Simulation summary

| formula | functional | remark | result |
|---|---|---|---|
| gas-phase reaction WCl4(NMe2)2 → WCl4(NMe2) + NMe2 | r2SCAN-D4//PBE0-D3(BJ) | not checked against measurements | bond dissociation enthalpy at 298 K 206.5 kJ/mol |
| gas-phase reaction BiH2(NiPr2) → BiH2 + NiPr2 | CCSD(T)//PBE0-D3(BJ) | not checked against measurements | bond dissociation enthalpy at 298 K 159.9 kJ/mol |
| the gas-phase reaction ZrF4(SMe2) → ZrF4 + Me2S | PBE0-D3(BJ) | not checked against measurements | bond dissociation enthalpy at 298 K 67.9 kJ/mol; reaction entropy at 298 K and 1 bar 141 J/(mol K) |
| gas-phase reaction BMe2(SiH3) → BMe2 + SiH3 | r2SCAN-D4//PBE0-D3(BJ) | not checked against measurements | bond dissociation enthalpy at 298 K 323.1 kJ/mol |
| the gas-phase reaction Pt(CO)3(SMe2) → Pt(CO)3 + Me2S | CCSD(T)//PBE0-D3(BJ) | not checked against measurements | bond dissociation enthalpy at 298 K 38.4 kJ/mol |
| gas-phase reaction ZnEtCl → ZnEt + Cl | ωB97M(2)//PBE0-D3(BJ) | - | bond dissociation enthalpy at 298 K 454.0 kJ/mol |
| the gas-phase reaction BiMe3 → BiMe2 + Me | ωB97M(2)//PBE0-D3(BJ) | not checked against measurements | bond dissociation enthalpy at 298 K 219.3 kJ/mol |
| the gas-phase reaction InMe2(CF3) → InMe2 + CF3 | PBE0-D3(BJ) | not checked against measurements | bond dissociation enthalpy at 298 K 255.2 kJ/mol; reaction entropy at 298 K and 1 bar 153 J/(mol K) |
| gas-phase reaction GaEt3(CO) → GaEt3 + CO | ωB97M-V//PBE0-D3(BJ) | this method missed its lab check | bond dissociation enthalpy at 298 K 17.8 kJ/mol; Gibbs energy of reaction at 298 K and 1 bar -20 kJ/mol; Gibbs energy of reaction at 500 K and 1 bar -48 kJ/mol; Gibbs energy of reaction at 700 K and 1 bar -76 kJ/mol |
| gas-phase reaction ZnH(OiPr) → ZnH + OiPr | CCSD(T)//PBE0-D3(BJ) | not checked against measurements | bond dissociation enthalpy at 298 K 396.4 kJ/mol |
| the gas-phase reaction Hf(NCO)4 → Hf(NCO)3 + NCO | CCSD(T)//PBE0-D3(BJ) | not checked against measurements | bond dissociation enthalpy at 298 K 530.9 kJ/mol |
| the gas-phase reaction WCl5(NCO) → WCl5 + NCO | ωB97M-V//PBE0-D3(BJ) in PySCF | not checked against measurements; spin-orbit coupling is treated only roughly | bond dissociation enthalpy at 298 K 221.1 kJ/mol |